DFT results

DFT-r2SCAN predicts that F3 Ge1 [P4₂/mcm] has a mean Bader charge (Ge) of 2.24 e and a mean Bader charge (F) of -0.75 e.
DFT-r2SCAN gives O6 Ti1 Zr2 [P4₂/mnm] a mean Bader charge (Zr) of 2.70 e, a mean Bader charge (Ti) of 2.40 e and a mean Bader charge (O) of -1.30 e.